{"formula": "zinc-blende AlP", "sg": "F-43m", "xc": "DFT (PBE)", "mean atomic volume [Å³/atom]": 20.9}
{"formula": "AlMg", "sg": "No. 166", "xc": "DFT (PBEsol)", "D(E) averaged from about 0.4 eV below to about 0.4 eV above EF [states/eV per atom]": 0.437}
{"formula": "CaMg", "sg": "Cmmm", "case": "(100) surface, 3.9 Å film", "xc": "MACE-MPA-0 (machine-learned potential)", "surface energy σ [J m⁻²]": 0.55}
{"formula": "V₂Hf₂CN₃", "sg": "No. 12", "case": "(010)-oriented surface, 4.6-Å-thick slab", "xc": "r2SCAN meta-GGA", "D(E) averaged from about 0.2 eV below to about 0.2 eV above EF [states/eV per atom]": 0.680}
{"formula": "CuAgGeSe₃", "sg": "No. 8", "xc": "DFT (PBE)", "min. internuclear distance [Å]": 2.389}
{"formula": "face-centered cubic Cu", "case": "(111)-oriented surface, 8.4-Å-thick slab", "experiment": "Cu (Fm-3m): mean surface energy = 1.72 J/m² (solid at melting point)", "xc": "r2SCAN meta-GGA", "remark": "doubtful: it includes the strain energy of another functional's geometry", "surface energy σ [J m⁻²]": 1.53}
{"formula": "Ge₄Si₃C", "sg": "No. 156", "case": "(112̄0)-oriented surface, 9.5-Å-thick slab", "xc": "PW91", "E_vac − E_VBM [eV]": 4.70}
{"formula": "Hf₂TiC₂N", "sg": "No. 107", "case": "neutral Vac_C center (next to 5 Hf and 1 Ti), supercell of 30 atoms", "xc": "r2SCAN meta-GGA", "D(E) averaged from about 0.4 eV below to about 0.4 eV above EF [states/eV per atom]": 0.242}
{"formula": "Al₂CuRu", "sg": "No. 123", "case": "(110)-oriented surface, 4.3-Å-thick slab", "xc": "DFT (PBE)", "work function [eV]": 4.68}
{"formula": "Al₆RhCo", "sg": "No. 187", "xc": "DFT (PBE)", "D(E) averaged from about 0.4 eV below to about 0.4 eV above EF [states/eV per atom]": 0.238}
{"formula": "AlCuAg", "sg": "No. 44", "case": "(100)-oriented surface, 4.5-Å-thick slab", "xc": "r2SCAN+rVV10", "work function [eV]": 4.36}
{"formula": "ZnAgTi₂", "sg": "No. 123", "case": "(110)-oriented surface, 6.0-Å-thick slab", "xc": "DFT (PBE)", "net magnetization [μ_B/atom]": 0.13}